We ran RPBE on Hf diffusion along the coincidence interface between Cu (111) and the Ta-terminated (0001) face of WC-type TaN (matched at 4:3 surface cells, rotated by 30°, TaN strained by -0.6% and -0.6%) (remark: the same calculation in r2SCAN missed its lab check; an idealized interface) and found that its energy of Hf in the substitutional position above its ground-state configuration there is 0.00 eV, its ΔE(Hf_Cu–V_Cu) vs. the lowest-energy Hf configuration there is 0.08 eV and its ΔE of the Hf interstitial or interstitialcy vs. the most stable Hf configuration there is 0.39 eV.